## LaRuC2 [Amm2, #38]
vdW-DF results
electronic DOS in a window of about ±0.2 eV centered on the Fermi energy: 0.428 states/eV per atom
average vF: 3.636 10⁵ m/s